According to r²SCAN, VF3Cl (space group Pm-3m) has a formation energy of -2.17 eV per atom.
According to AM05, PtPdTe3Se (space group P3m1) (remark: doubtful: it includes the strain energy of another functional's geometry) has a formation energy of -0.34 eV per atom.
According to PBEsol, YScGe (space group I4/mmm) has a formation energy of -0.79 eV per atom.
At the r²SCAN level, TaWCN (space group P3m1) shows a formation energy of -0.39 eV per atom.